Simulation summary

We ran PET-MAD-S 1.6+D3(BJ) (machine-learned potential) on C<sub>2</sub>H<sub>4</sub>Sb<sub>4</sub> (space group Cc, no. 9) (remark: without LO-TO splitting) and found that its top zone-centre optical mode is 3051 cm^-1.
When Hg<sub>2</sub>BeSTe<sub>2</sub> (space group I-4m2, no. 119) is calculated with PET-MAD-S 1.6 (machine-learned potential), the bulk modulus B is 50 GPa.